Computed values

formula  case  functional  remark  result
acac ligand detachment from Mo(acac)3* to give Mo(acac)2* + acac* on Mo(110) with B preadsorbed at 24.0 × 10¹⁴ atoms/cm²  1.75 nm² cell, acac: acetylacetonate  RPBE//rev-vdW-DF2  the search may have missed a lower arrangement of the layer; DFT didn't follow the whole path  transition-state energy relative to the gas-phase reactant 0.93 eV
the reaction CH3CH2I* → CH3CHI* + H* on Ir(111) precovered with 3.1 acac per nm²  1.61 nm² cell, acac: acetylacetonate  RPBE//rev-vdW-DF2  the layer has a lower arrangement that the search missed; the layer rearranges into a higher form than its reference, and a lower one may exist; the search may have missed a lower arrangement of the layer  transition-state energy relative to the gas-phase reactant 3.51 eV
reaction Ru(tmm)(CO)3* → Ru(CH2C(CH)CH2)(CO)3* + H* on Ru(10-15) precovered with 2.4 tmm per nm²  1.69 nm² cell, tmm: trimethylenemethane  rev-vdW-DF2  this method missed its lab check on clean surfaces' barriers; the barrier may be far too high, as the path may not begin at the reactant's lowest pose  transition-state energy relative to the gas-phase reactant -2.48 eV; transition-state destabilisation relative to the clean surface, both energies referenced to the gas (positive = less stable) 1.58 eV
the reaction Zn(C2H5)2* → Zn(C2H5)* + C2H5* on Rh(111) precovered with 15.9 Zn per nm²  1.01 nm² cell  RPBE//rev-vdW-DF2  -  transition-state energy relative to the gas-phase reactant 0.83 eV